Computed values

r²SCAN + Boltzmann transport with a constant mean free path predicts that D022 TaNi3 (I4/mmm) (r2SCAN structure) (remark: this method missed its lab check) has a 295 K ordinary Hall coeff. (low field, B along a, − for electrons, + for holes) of 1.44 ×10⁻¹⁰ m³/C, an initial slope dρ_H/dB of the ordinary Hall resistivity at 295 K for B ∥ c (negative if electron-like) of 0.346 ×10⁻¹⁰ m³/C and an ordinary RH at 295 K (low-field limit, directional average, negative if electron-like) of 1.08 ×10⁻¹⁰ m³/C.